Computed values

r²SCAN+rVV10 gives chalcopyrite MgSnSb2 a ratio of bulk to shear moduli (K/G) of 2.33, a longitudinal wave velocity of 3.76 km s⁻¹, a transverse sound velocity of 1.96 km s⁻¹, a vm of 2.20 km s⁻¹, a Debye temperature of 201 K and a minimum lattice thermal conductivity of 0.41 W/(m K).